ZnCd2S2Se (space group P3m1, #156), (0001) biaxial strain, ε_∥ = +2.25%, ε_⊥ = 0 by DFT-LDA → hole mass (harmonic mean over directions) 0.230 m_e
Ba2ZrTiO6 (space group P4/mmm) by GGA-PBEsol (remark: doubtful) → hole mass (harmonic mean over directions) 1.276 m_e
ottemannite Sn2S3, (010)-plane biaxial strain: +3% by rVV10 → hole mass (harmonic mean over directions) 0.789 m_e, energy relative to the unstrained cell 6.197 meV/atom, mean in-plane stress, positive in tension 1.240 GPa
CdZnSe2 (space group P-4m2), +3% biaxial strain in the (001) plane, other dimensions held by r2SCAN meta-GGA → hole mass (harmonic mean over directions) 0.250 m_e, energy relative to the unstrained cell 15.45 meV/atom, mean in-plane stress, positive in tension 3.239 GPa
GeSn2N4 (space group P21/m, #11) by GGA-PBEsol (remark: doubtful) → hole mass (harmonic mean over directions) 4.370 m_e
AlMg6LiO8 (space group P4/mmm, #123) by GGA-PBE (remark: doubtful) → hole mass (harmonic mean over directions) 1.356 m_e
NaCl-type BaSe by RPBE → hole mass (harmonic mean over directions) 0.495 m_e
Sb4S3Se3 (space group P21/m, #11) by r²SCAN+D3(BJ) → hole mass (harmonic mean over directions) 0.833 m_e